DFT results

- moschelite (mercury(I) iodide): r2SCAN+rVV10 shifted to the HSE06 gap theoretical energy difference ΔE (absorption onset minus band gap) 0.45 eV, energy at which direct absorption first reaches 10 per micrometre 2.70 eV, direct optical absorption coefficient α at λ = 589 nm 0.00 per μm, theoretical maximum power conversion efficiency of a 0.5 μm thick solar cell from direct absorption 8.1 %
- HfCsS3 [C2/c, No. 15]: r2SCAN+rVV10 shifted to the HSE06 gap theoretical energy difference ΔE (absorption onset minus band gap) 0.16 eV, energy at which direct absorption first reaches 10 per micrometre 3.26 eV, direct optical absorption coefficient α at λ = 589 nm 0.00 per μm, theoretical maximum power conversion efficiency of a 0.5 μm thick solar cell from direct absorption 6.0 %